First-principles data

Crystal & Case & Method & Remark & Electromechanical coupling factor kt² [%] \\
\hline
wurtzite GaN with 4.17% Be and 4.17% Ge on the cation sublattice & zero stress, one Ga$_{44}$Be$_2$Ge$_2$N$_{48}$ special quasirandom structure (SQS) & DFT (LDA) & not checked against measurements & 1.5 \\